Calculated properties

Crystal & Case & Method & Remark & Result \\
\hline
amorphous In-Ga oxide (In:Ga = 2:1) & In atom (bonded to 6 O; 2.98 Å from the defect) at interstitial H (charge +1; as a hydroxyl; nearest metals In at 2.4 Å, In at 2.4 Å, In at 2.7 Å, Ga at 2.7 Å and Ga at 2.9 Å) & LAK on r2SCAN geometries & such values missed their lab check, which had only other elements; a learned potential made the glass & QCC C_Q for In-115 122 MHz \\
amorphous In-Zn-O with In:Zn = 2:1 & In atom (with a share of the trapped electrons; neighbours O at 2.18, 2.18 and 2.21 Å; nearest metal Zn at 2.76 Å; 2.22 Å from the defect) at an O vacancy (charge 0; the missing O was bonded to 1 In and 3 Zn; nearest metals Zn at 1.9 Å, In at 2.2 Å, Zn at 2.3 Å, Zn at 2.3 Å and In at 3.3 Å) & HSE06 on r2SCAN geometries & such values missed their lab check, which had only other elements; a learned potential made the glass; includes a lasting rearrangement of the glass & QCC C_Q for In-115 -259 MHz; electric field gradient asymmetry parameter 0.70 \\
amorphous In-Ga-Zn-O (In:Ga:Zn = 3:2:1) & In atom (bonded to 5 O; 3.97 Å from the defect) at interstitial H (charge -1; as a hydroxyl; nearest metals Ga at 2.4 Å, In at 2.8 Å, In at 3.0 Å, In at 3.2 Å and Ga at 3.2 Å) & r²SCAN & such values missed their lab check, which had only other elements; a learned potential made the glass; it may ionize in a larger cell; metals trap two of the electrons, and in HSE06 such forms are almost never as stable as charge +1; includes a lasting rearrangement of the glass & QCC C_Q for In-115 222 MHz; electric field gradient asymmetry parameter 0.72 \\
amorphous In-Ga-Zn oxide (In:Ga:Zn = 10:1:1) & In atom (bonded to 5 O; 3.64 Å from the defect) at an O vacancy (charge +2; the missing O was bonded to 2 In and 1 Zn; nearest metals Zn at 1.9 Å, In at 2.2 Å, In at 2.3 Å, In at 3.2 Å and In at 3.5 Å) & HSE06 on r2SCAN geometries & such values missed their lab check, which had only other elements; a learned potential made the glass & QCC C_Q for In-115 -162 MHz \\
amorphous In-Ga-O with In:Ga = 3:1 & In atom (bonded to 5 O; to 6 O without the defect; 3.20 Å from the defect) at interstitial H (charge +1; as a hydroxyl; nearest metals Ga at 2.5 Å, In at 2.5 Å, In at 2.6 Å, In at 2.6 Å and In at 3.1 Å) & HSE06 on r2SCAN geometries & such values missed their lab check, which had only other elements; a learned potential made the glass & QCC C_Q for In-115 360 MHz \\
amorphous In-Ga-Zn-O (In:Ga:Zn = 2:3:1) & In atom (bonded to 5 O and 1 H; to 6 O without the defect; 2.14 Å from the defect) at an O vacancy holding two H (charge 0; as two H on metals; the missing O was bonded to 2 In and 2 Ga; nearest metals Ga at 2.2 Å, In at 2.3 Å, In at 2.4 Å, Ga at 2.5 Å and In at 3.4 Å) & r²SCAN & such values missed their lab check, which had only other elements; a learned potential made the glass & QCC C_Q for In-115 159 MHz; electric field gradient asymmetry parameter 0.53 \\
amorphous In-Ga-O with In:Ga = 1:2 & In atom (bonded to 6 O at 2.10 to 2.47 Å), melt-quench model no. 5, without defects & r²SCAN & such values missed their lab check, which had only other elements; a learned potential made the glass & QCC C_Q for In-115 -228 MHz; electric field gradient asymmetry parameter 0.17 \\
amorphous In-Ga-Zn-O (In:Ga:Zn = 3:1:1) & In atom (bonded to 5 O; 3.23 Å from the defect) at an O vacancy with one H 3.9 Å away (charge -1; as H on metal; the missing O was bonded to 2 In and 1 Zn; the metals nearest to the vacant site are Ga at 1.1 Å, Zn at 1.8 Å, Zn at 2.0 Å, In at 3.3 Å and Zn at 3.4 Å) & HSE06 on r2SCAN geometries & such values missed their lab check, which had only other elements; a learned potential made the glass; it may ionize in a larger cell; metals trap two of the electrons, and in HSE06 such forms are almost never as stable as charge +1 & QCC C_Q for In-115 180 MHz \\
amorphous In-Zn-O with In:Zn = 1:2 & In atom (bonded to 5 O; 2.78 Å from the defect) at interstitial H (charge -1; as a hydroxyl; nearest metals Zn at 2.2 Å, Zn at 2.5 Å, Zn at 2.6 Å, In at 2.8 Å and In at 2.9 Å) & r²SCAN & such values missed their lab check, which had only other elements; a learned potential made the glass; it may ionize in a larger cell; metals trap two of the electrons, and in HSE06 such forms are almost never as stable as charge +1 & QCC C_Q for In-115 243 MHz; electric field gradient asymmetry parameter 0.67 \\
amorphous In-Zn-O with In:Zn = 5:1 & In atom (bonded to 5 O; 2.95 Å from the defect) at an O vacancy holding two H (charge 0; as two H on metals; the missing O was bonded to 2 In and 1 Zn; nearest metals Zn at 1.9 Å, In at 2.2 Å, In at 2.4 Å, Zn at 3.2 Å and In at 3.4 Å) & r²SCAN & such values missed their lab check, which had only other elements; a learned potential made the glass; the structure isn't a minimum in HSE06 & QCC C_Q for In-115 -155 MHz; electric field gradient asymmetry parameter 0.89 \\